Computed values

At the hybrid DFT (HSE06) level, a Pt interstitial in GaAs (neutral) shows a separation between the platinum atom and each of its 3 nearest gallium atoms of 2.48 Å and a separation between the platinum atom and each of its 3 nearest arsenic atoms of 2.51 Å.